Calculated properties

With r2SCAN+rVV10, we obtain for an isolated Au adatom on Mo(110) under 1.5% biaxial compressive strain (remark: not checked against measurements) a minimum activation energy for surface diffusion by hopping of 0.240 eV.
With RPBE, we obtain for a single Ta adatom on Cu(111) under 1.5% of biaxial tension (remark: not checked against measurements) a minimum activation energy for surface diffusion by hopping of 0.044 eV.